PBEsol predicts that TaNb2AuC2S [#160] has a total magnetic moment per atom of 0.00 μB per atom.

r2SCAN predicts that Ta8W4AsS23 [#8] has a total magnetic moment per atom of 0.00 μB per atom.

r²SCAN0 gives LaSc7In8F48 [R3] a total magnetic moment per atom of 0.00 μB per atom.

PBEsol gives Ba6SrCuSn8O24 [Amm2] (remark: the magnetic order is undecided) a total magnetic moment per atom of 0.03 μB per atom.

r2SCAN predicts that ZnBeSnGeN4 [#7] has a total magnetic moment per atom of 0.00 μB per atom.

r²SCAN+rVV10 gives Na2Hf6P3Te6 [P-31m] a total magnetic moment per atom of 0.00 μB per atom.

r²SCAN+rVV10 predicts that K2MgTiO4 [Pca21] has a total magnetic moment per atom of 0.00 μB per atom.

r2SCAN predicts that PbBe2(PO4)2 [#14] has a total magnetic moment per atom of 0.00 μB per atom.

r²SCANh gives NaBeN [#64] a total magnetic moment per atom of 0.00 μB per atom.

r²SCAN+U+rVV10 predicts that LiCuO2 [#141] has a total magnetic moment per atom of 0.00 μB per atom.

r2SCAN gives Ti7NbN8 [#225] a total magnetic moment per atom of 0.00 μB per atom.

r²SCAN+rVV10 predicts that BaMn2Bi2 [#139] has a total magnetic moment per atom of 0.00 μB per atom.

r2SCAN predicts that ordered Ga0.25Al0.75 [#194] has a total magnetic moment per atom of 0.00 μB per atom.

r2SCAN predicts that Cs2NaGdHF5 [#38] (remark: the magnetic order is undecided) has a total magnetic moment per atom of 0.70 μB per atom.

r2SCAN gives NiHf3S6 [#157] a total magnetic moment per atom of 0.00 μB per atom.

r²SCAN+U+rVV10 predicts that Cu5ZnRuV6O23 [P21] has a total magnetic moment per atom of 0.00 μB per atom.

r2SCAN gives Co8Al7 [#164] (remark: the magnetic order is undecided) a total magnetic moment per atom of 0.24 μB per atom.

r²SCAN+rVV10 predicts that Na4O(OH)2 [#139] has a total magnetic moment per atom of 0.00 μB per atom.

HSE06 predicts that CuBeGaSe3 [Cm] has a total magnetic moment per atom of 0.00 μB per atom.

r2SCAN gives KBaScMoO6 [#131] a total magnetic moment per atom of 0.00 μB per atom.

r2SCAN gives ordered Hf1.5Zr1.5Ni [#38] a total magnetic moment per atom of 0.00 μB per atom.

r²SCAN+rVV10 gives Rb5Gd2Sc3O10 [#13] (remark: the magnetic order is undecided) a total magnetic moment per atom of 0.00 μB per atom.

r²SCAN+rVV10 gives GaB4As5 [#82] a total magnetic moment per atom of 0.00 μB per atom.

r2SCAN gives Ta4GeC3 [#166] a total magnetic moment per atom of 0.00 μB per atom.